Calculated properties

Task: estimate the DFT (r2SCAN) result for He at a vacancy trap on the Si sublattice of RhSi [Pnma, No. 62] (He next to 4 Rh).
Answer: minimum He-Rh distance 2.07 Å and He–vacancy distance (vacancy on the nearest ideal Si site) 0.48 Å